Calculations on gaseous Co(CO)2(NO)(N2) with PBE0-D3(BJ) yield a molecular dipole of 1.28 D, a HOMO energy level of -6.69 eV, a calculated ε_LUMO − ε_HOMO of 4.86 eV, a zero-point vibrational energy of 83.5 kJ/mol, a standard molar entropy at 298 K of 418 J/(mol K) and a harmonic frequency of the strongest IR band of 1900 1/cm.
Calculations on gaseous Mo(SiCl3)F5 with ωB97X-D3(BJ) yield a μ_tot of 1.58 D.
With PBE0-D3(BJ), we obtain for gaseous Si(NMe2)3(OMe) a molecular dipole of 0.96 D, a HOMO energy level of -5.95 eV, a calculated ε_LUMO − ε_HOMO of 5.69 eV, a zero-point vibrational energy of 766.9 kJ/mol, a standard molar entropy at 298 K of 553 J/(mol K) and a harmonic frequency of the strongest IR band of 1028 1/cm.
With PBE0-D3(BJ), we obtain for gaseous [AlEt3]2 a molecular dipole of 0.75 D, a HOMO energy level of -6.75 eV, a calculated ε_LUMO − ε_HOMO of 6.46 eV, a zero-point vibrational energy of 1026.3 kJ/mol, a standard molar entropy at 298 K of 654 J/(mol K) and a harmonic frequency of the strongest IR band of 3084 1/cm.
Calculations on an isolated neutral Na–Lu atom pair (lowest electronic state found, positive if the Lu end is positive) with scalar-relativistic r2SCAN yield a permanent dipole moment (PDM) at R = 1.2 Å of -0.30 D, a permanent dipole moment (PDM) at R = 1.3 Å of -0.45 D, a permanent dipole moment (PDM) at R = 1.4 Å of 0.46 D, a permanent dipole moment (PDM) at R = 1.5 Å of 0.28 D, a permanent dipole moment (PDM) at R = 1.6 Å of -0.14 D and a permanent dipole moment (PDM) at R = 1.8 Å of -0.76 D.
Calculations on gaseous BiBr2 (name: bismuth dibromide) with ωB97M-V without VV10//ωB97X-D3(BJ) yield a μ_tot of 3.27 D.
With scalar-relativistic r2SCAN, we obtain for an isolated neutral Co–Pb atom pair (lowest electronic state found, positive if the Pb end is positive) a permanent dipole moment (PDM) at R = 1.4 Å of 0.91 D, a permanent dipole moment (PDM) at R = 1.5 Å of 0.62 D, a permanent dipole moment (PDM) at R = 1.6 Å of 0.13 D, a permanent dipole moment (PDM) at R = 1.8 Å of -0.20 D, a permanent dipole moment (PDM) at R = 2 Å of -0.27 D and a permanent dipole moment (PDM) at R = 2.2 Å of -0.29 D.
With ωB97X-D3(BJ), we obtain for gaseous IrH(acac)I(CO) (acac: acetylacetonate) a μ_tot of 6.44 D.
With scalar-relativistic r2SCAN, we obtain for an isolated pair of neutral Mn and Au atoms (lowest electronic state found, positive if the Au end is positive) a permanent dipole moment (PDM) at R = 0.7 Å of -2.13 D, a permanent dipole moment (PDM) at R = 0.8 Å of -1.98 D, a permanent dipole moment (PDM) at R = 0.9 Å of -1.98 D, a permanent dipole moment (PDM) at R = 1 Å of -2.00 D, a permanent dipole moment (PDM) at R = 1.1 Å of -1.95 D and a permanent dipole moment (PDM) at R = 1.2 Å of 1.04 D.
Calculations on an isolated neutral V–Se atom pair (lowest electronic state found, positive if the Se end is positive) with scalar-relativistic r2SCAN yield a permanent dipole moment (PDM) at R = 2 Å of -4.62 D.
Calculations on gaseous MoCl2(OEt) (name: dichloro(ethoxo)molybdenum) with ωB97M-V without VV10//ωB97X-D3(BJ) yield a μ_tot of 3.36 D.
With ωB97M-V without VV10//ωB97X-D3(BJ), we obtain for gaseous GaH2(SiMe3) (name: dihydrido(trimethylsilyl)gallium) a μ_tot of 1.37 D.
With PBE0-D3(BJ), we obtain for gaseous Ba(OAc)2 a molecular dipole of 0.14 D, a HOMO energy level of -7.33 eV, a calculated ε_LUMO − ε_HOMO of 6.39 eV, a zero-point vibrational energy of 264.0 kJ/mol, a standard molar entropy at 298 K of 484 J/(mol K) and a harmonic frequency of the strongest IR band of 1587 1/cm.
With scalar-relativistic r2SCAN, we obtain for an isolated neutral As–In atom pair (lowest electronic state found, positive if the In end is positive) a permanent dipole moment (PDM) at R = 0.7 Å of 1.21 D, a permanent dipole moment (PDM) at R = 0.8 Å of -1.08 D, a permanent dipole moment (PDM) at R = 0.9 Å of -0.79 D, a permanent dipole moment (PDM) at R = 1 Å of -0.18 D, a permanent dipole moment (PDM) at R = 1.1 Å of 0.30 D and a permanent dipole moment (PDM) at R = 1.2 Å of 0.70 D.
With scalar-relativistic r2SCAN, we obtain for an isolated neutral Fe–Sb atom pair (lowest electronic state found, positive if the Sb end is positive) a permanent dipole moment (PDM) at R = 0.3 Å of 1.98 D, a permanent dipole moment (PDM) at R = 0.35 Å of 0.78 D, a permanent dipole moment (PDM) at R = 0.4 Å of 1.58 D, a permanent dipole moment (PDM) at R = 0.45 Å of 2.25 D, a permanent dipole moment (PDM) at R = 0.5 Å of -1.27 D and a permanent dipole moment (PDM) at R = 0.6 Å of -1.85 D.
With ωB97M-V without VV10//ωB97X-D3(BJ), we obtain for gaseous SiBr2I2 (name: dibromodiiodosilane) a μ_tot of 0.35 D.